## Si dangling bond (backed by two Si and one Ge) with added H near the interface of HfO2/SiO2 on Si0.5Ge0.5(001) strained to Si, 0.6 Å into the Si$_{0.5}$Ge$_{0.5}$ from interface 1, its upper (001) face against SiO$_2$
HSE06 results
remark: one site in one model; a lower structure may be missing; this method missed its lab check
binding energy (positive if bound) relative to interstitial H 6.7 Å into the Si0.5Ge0.5 (Fermi level at mid-gap of Si0.5Ge0.5): 2.52 eV
binding energy (positive if bound) relative to interstitial H 6.7 Å into the Si0.5Ge0.5 (Fermi level at the CBM of Si0.5Ge0.5): 1.78 eV

## WO$_3$ (space group #14), Mo$_\text{W}$, μ$_i$ = μ$_i$(pure element) for every species
HSE06 results
remark: not converged with the cell's size; a hybrid suits this metal reservoir poorly; not checked against measurements
formation energy at the VBM for charge state -2: 6.28 eV

## 4H-SiC (space group P63mc), Hg on Si's site, on the hexagonal site of Si, net spin 2 μB at charge 0 and 1 μB at charge -1
r2SCAN results
remark: such energies were too low in their lab check
classical (Franck-Condon) emission energy for radiative electron capture at charge 0: 1.57 eV
vertical defect-to-conduction-band transition energy, initial charge -1: 2.06 eV
E$_{em}$^vert (h⁺ capture, initial q = -1): 0.55 eV
Franck-Condon photoionization energy for hole release from charge 0: 1.03 eV

## cubic AlAs, W$_\text{Al}$
r2SCAN results
Bader charge of the W atom in charge state +1: 1.02 e